Computed values

Si₂N₂O (disilicon dinitride oxide) (Imm2, orthorhombic) by GGA-PBE -> total (electronic + ionic) dielectric constant 6.3; vs lab value: Si2N2O (orthorhombic, Cmc21): static permittivity 6.1 (ceramic, sintered with Li2O additive)
Ba2PbO4 (Pbam) by GGA-PBE -> total (electronic + ionic) dielectric constant 20.0
TiSiN₂O (Cm, monoclinic) by GGA-PBE -> total (electronic + ionic) dielectric constant 15.2
CdPb₂Cl₆ (P3̄1m, trigonal) by GGA-PBEsol (remark: doubtful) -> total (electronic + ionic) dielectric constant 16.3
Cu₂InGaO₄ (P3̄m1, trigonal) by GGA-PBEsol (remark: doubtful) -> total (electronic + ionic) dielectric constant 10.1
elpasolite cesium silver antimony chloride by GGA-PBEsol -> total (electronic + ionic) dielectric constant 13.1
NaLiNb₂O₆ (R3, rhombohedral) by GGA-PBEsol -> total (electronic + ionic) dielectric constant 19.1
NaYS₂ (sodium yttrium sulfide) (R3̄m, rhombohedral) by GGA-PBEsol -> total (electronic + ionic) dielectric constant 13.2
B₂AsN (Cm, monoclinic) by GGA-PBEsol -> total (electronic + ionic) dielectric constant 10.0
Ga2AlInO6 (R3) by GGA-PBE -> total (electronic + ionic) dielectric constant 15.0
Na₆AsPSe₈ (P4̄, tetragonal) by GGA-PBEsol (remark: doubtful) -> total (electronic + ionic) dielectric constant 11.3
HfTiGe₂O₈ (Immm, orthorhombic) by r²SCAN -> total (electronic + ionic) dielectric constant 33.1